{"formula": "molybdenum selenide Mo₃Se₄", "sg": "R3̄m, No. 166", "case": "two-dimensional structure, 2 layers", "xc": "PBE+D3(BJ)", "average nearest-neighbor distance [Å]": 2.535, "thickness between the outermost atoms [Å]": 25.92, "mean spacing of neighbouring layers [Å]": 14.55}